Calculated properties

| Formula | Space group | Method | Plasma energy of the free electrons [eV] |
|---|---|---|---|
| Sc₂Ca₃S₅ | No. 12 | r2SCAN, from the optical spectrum | 3.23 |